First-principles data

Experimentally, Pb on CdS has a Schottky barrier for electrons of 0.59 eV (300 K, n-type; average where reported values spread). r2SCAN with HSE06 band edges predicts that Pb/CdS(0001) (remark: this method failed a lab check: a barrier's change between two contacts on one III–V crystal; this method failed a lab check: a barrier's change between two nitrides or other such compounds on Si or Ge) has a Schottky barrier height for electrons of 0.0616 eV and a Schottky barrier height for holes of 2.10 eV.